DFT results

* tetragonal Rb₄RhSbBr₁₂ in P4/mmm, no. 123: r2SCAN+rVV10 average net Bader charge per Rb atom 0.86 e, average net Bader charge per Rh atom 0.75 e, average net Bader charge per Sb atom 1.76 e, average net Bader charge per Br atom -0.50 e